DFT-LDA run on parallel bilayer of H-WTe2 on PtS2 midway between AbC AbA and AbC BcB stacking, stacking listed bottom to top, anions in uppercase, layers strained to a common in-plane lattice constant (remark: not checked against measurements) finished: energy relative to AbC AbA stacking = 14.66 meV per unit cell, interlayer distance between facing atomic planes = 3.167 Å, potential step (top vacuum minus bottom vacuum) = 360.1 mV